* monoclinic InGa7PSb7 (Cm), neutral Sb interstitial, 32-atom supercell, elemental reference states: DFT-r2SCAN (remark: doubtful) defect formation energy 3.27 eV
* (010)-oriented orthorhombic TiAl surface (Pmma), 9.7 Å thick film: EAM (force field) surface energy 1.13 J/m²
* (11-20)-oriented rhombohedral LaY4Se5 surface (R-3m), 4.0 Å thick film: HSEsol density of states within about 0.2 eV of the Fermi level 0.602 states/eV per atom
* (010)-oriented orthorhombic Ru5Pt2 surface (Immm), 9.5 Å thick film: vdW-DF (remark: doubtful: it includes the strain energy of another functional's geometry) surface energy 2.52 J/m²
* orthorhombic PbZrF6 (Cmme): DFT-HSE06 calculated smallest direct gap 6.492 eV
* Y2ScGaN (P4/mmm): DFT (LDA) density of states within about 0.4 eV of the Fermi level 0.448 states/eV per atom
* corundum-type Ti2O3, F at the O position, doped with 4.17% fluorine: DFT-r2SCAN density of states within about 0.4 eV of the Fermi level 0.562 states/eV per atom
* (10-10)-oriented trigonal ScAgSe2 surface (P-3m1), 6.7 Å thick film: LAK electron affinity 3.98 eV